First-principles data

Within r²SCAN, neutral Ge_i in La3Pt4Ge2 (No. 12) (relative to the pure elements, supercell of 27 atoms) (remark: doubtful: it includes the strain energy of another functional's geometry) is found to have an energy of formation of 0.39 eV.